DFT results

1. Ti2TaSn [P4/mmm]: LAK DOS within ~0.4 eV of E<sub>F</sub> 0.716 states/eV per atom